First-principles data

r²SCAN predicts that Co1 Ge2 Y1 (space group Cmcm, orthorhombic) has a phonon energy ħω below which 50% of the resistivity ρ(77 K) arises of 13 meV.
r²SCAN gives SmCoC2 (space group Amm2) a phonon energy ħω below which 50% of the resistivity ρ(77 K) arises of 16 meV.
PBEsol + SOC gives In4 Sb3 Se1 (space group I-42m, tetragonal) a phonon energy ħω below which 50% of the resistivity ρ(77 K) arises of 4.6 meV.
r²SCAN predicts that In1 S1 Sc2 (space group R-3m, rhombohedral) has a phonon energy ħω below which 50% of the resistivity ρ(77 K) arises of 7.6 meV.
r²SCAN predicts that ruthenium dinitride (space group Pnnm, orthorhombic) has a phonon energy ħω below which 50% of the resistivity ρ(77 K) arises of 20 meV.
r²SCAN gives Al1 Hf3 N1 (space group Cmcm, orthorhombic) a phonon energy ħω below which 50% of the resistivity ρ(77 K) arises of 14 meV.
r²SCAN predicts that Pd1 Sc1 Zn1 (space group Cmcm, orthorhombic) has a phonon energy ħω below which 50% of the resistivity ρ(77 K) arises of 12 meV.
PBEsol + SOC gives NbW5 (space group Cmmm) a phonon energy ħω below which 50% of the resistivity ρ(77 K) arises of 20 meV.
PBEsol + SOC gives Au1 Ir1 Sn2 (space group P-3m1, trigonal) a phonon energy ħω below which 50% of the resistivity ρ(77 K) arises of 7.4 meV.
r²SCAN gives Sc4Bi3Te (space group Cmmm) a phonon energy ħω below which 50% of the resistivity ρ(77 K) arises of 19 meV.
r²SCAN gives Ag1 Ca3 Cu1 (space group P21/m, monoclinic) a phonon energy ħω below which 50% of the resistivity ρ(77 K) arises of 8.1 meV.
r²SCAN gives Cu2 Ge1 La2 Si1 (space group P-6m2, hexagonal) a phonon energy ħω below which 50% of the resistivity ρ(77 K) arises of 13 meV.
PBEsol + SOC predicts that Al1 Hf1 Pt1 (space group P-62m, hexagonal) has a phonon energy ħω below which 50% of the resistivity ρ(77 K) arises of 6.5 meV.
r²SCAN gives B2 Rh5 Sc2 Zn1 (space group P4/mbm, tetragonal) a phonon energy ħω below which 50% of the resistivity ρ(77 K) arises of 14 meV.
PBEsol + SOC predicts that Ta2 Te1 (space group P4/nmm, tetragonal) has a phonon energy ħω below which 50% of the resistivity ρ(77 K) arises of 11 meV.
r²SCAN predicts that Sc2Rh5SiB2 (space group P4/mbm) has a phonon energy ħω below which 50% of the resistivity ρ(77 K) arises of 13 meV.
r²SCAN gives Ca2 Cu1 Ni3 (space group R-3m, rhombohedral) a phonon energy ħω below which 50% of the resistivity ρ(77 K) arises of 17 meV.
r²SCAN gives Ba1 Cu2 Sb2 (space group P4/nmm, tetragonal) a phonon energy ħω below which 50% of the resistivity ρ(77 K) arises of 10 meV.
r²SCAN gives dirhodium phosphide (space group Fm-3m, cubic) a phonon energy ħω below which 50% of the resistivity ρ(77 K) arises of 16 meV.
r²SCAN gives Ni2 Sn1 Y2 (space group Immm, orthorhombic) a phonon energy ħω below which 50% of the resistivity ρ(77 K) arises of 12 meV.
r²SCAN gives L12 TiIr3 a phonon energy ħω below which 50% of the resistivity ρ(77 K) arises of 17 meV.
r²SCAN predicts that Ba1 Cu1 Rh1 Zn1 (space group R3m, rhombohedral) has a phonon energy ħω below which 50% of the resistivity ρ(77 K) arises of 8.8 meV.
r²SCAN predicts that Nb5Ge3 (space group I4/mcm) has a phonon energy ħω below which 50% of the resistivity ρ(77 K) arises of 18 meV.
r²SCAN predicts that YAlGe (space group Cmcm) has a phonon energy ħω below which 50% of the resistivity ρ(77 K) arises of 16 meV.
r²SCAN predicts that Nb1 S2 Sn1 (space group P63/mmc, hexagonal) has a phonon energy ħω below which 50% of the resistivity ρ(77 K) arises of 7.8 meV.
r²SCAN gives Al1 Au2 Sc1 (space group Fm-3m, cubic) a phonon energy ħω below which 50% of the resistivity ρ(77 K) arises of 3.5 meV.
PBEsol + SOC gives HfCu2P2 (space group P-3m1) a phonon energy ħω below which 50% of the resistivity ρ(77 K) arises of 14 meV.
PBEsol + SOC gives Bi1 La1 S1 (space group P4/nmm, tetragonal) a phonon energy ħω below which 50% of the resistivity ρ(77 K) arises of 11 meV.
r²SCAN predicts that L12 VRh3 has a phonon energy ħω below which 50% of the resistivity ρ(77 K) arises of 19 meV.
r²SCAN gives As1 Sc2 Te1 (space group P63/mmc, hexagonal) a phonon energy ħω below which 50% of the resistivity ρ(77 K) arises of 17 meV.
PBEsol + SOC gives Ca1 Co1 Ir1 Si2 (space group I-4m2, tetragonal) a phonon energy ħω below which 50% of the resistivity ρ(77 K) arises of 16 meV.
r²SCAN predicts that Sr2ScPd7P3 (space group I-4m2) has a phonon energy ħω below which 50% of the resistivity ρ(77 K) arises of 12 meV.